DFT results

RPBE gives Ru at the Σ19 (331)[1-10] symmetric-tilt GB of fcc Cu (0.9 solute atoms per nm²) (remark: the same calculation in r2SCAN missed its lab check) a strongest-binding-site segregation energy, relative to the most stable site in bulk Cu (negative if bound) of -0.06 eV.

r²SCAN gives Pt diffusion along the coincidence interface of Cu(111) with Si-terminated 3C-SiC(111) (matched at 13:9 surface cells, rotated by 13.9°, SiC strained by -1.4% and -1.4%) (remark: this method missed its lab check; an idealized interface) a segregation energy referenced to the solute's lowest-energy site in bulk Cu (negative values favor segregation) of -0.50 eV.